First-principles data

We ran GGA-PBEsol on a (100) film of Rh6CoPt2 (about 11 Å thick (on the ordered crystal's own axes), with Cu for the outermost Rh) and found that its average DOS within approximately ±0.2 eV of the Fermi level is 1.496 states/eV per atom, its spin polarization near the Fermi level is -0.98 % and its largest atomic spin magnetic moment is 1.763 μ_B.
When the (100) surface of TiRh2Si (I4/mmm) (7.8 Å film) is calculated with r2SCAN+SOC, the average DOS within approximately ±0.2 eV of the Fermi level is 0.594 states/eV per atom.
When SrIrNiSb2 (P4/nmm) is calculated with r²SCAN, the average DOS within approximately ±0.2 eV of the Fermi level is 0.476 states/eV per atom.
We ran DFT-LDA on the (0 1 0) facet of FeCo6Ga5 (Cmmm, #65) (film 6.0 angstroms in thickness) and found that its average DOS within approximately ±0.2 eV of the Fermi level is 0.905 states/eV per atom, its spin polarization near the Fermi level is -32.28 % and its largest atomic spin magnetic moment is 2.411 μ_B.
We ran r²SCAN on the (0001) facet of Pd2Cu7 (P-31m, #162) (film 12.5 angstroms in thickness) and found that its average DOS within approximately ±0.2 eV of the Fermi level is 0.325 states/eV per atom.
When the (0 1 0) facet of Hf3Pt2PdZnIn2 (Amm2, #38) (film 19.3 angstroms in thickness) is calculated with OFR2, the average DOS within approximately ±0.2 eV of the Fermi level is 0.543 states/eV per atom.
We ran r²SCAN on CePdCd (P-62m, #189) and found that its average DOS within approximately ±0.2 eV of the Fermi level is 2.528 states/eV per atom, its spin polarization near the Fermi level is 69.71 % and its largest atomic spin magnetic moment is 0.766 μ_B.
When Sr3Pd2Sn3 (C2/m, #12) is calculated with r²SCAN, the average DOS within approximately ±0.2 eV of the Fermi level is 0.468 states/eV per atom, the G_Hill is 22.55 GPa, the Young's modulus (Voigt–Reuss–Hill average) is 57.61 GPa, the Poisson's ratio (Voigt–Reuss–Hill average) is 0.277, the polycrystalline longitudinal sound velocity is 3.462 km s⁻¹ and the v_t (polycrystal) is 1.921 km s⁻¹.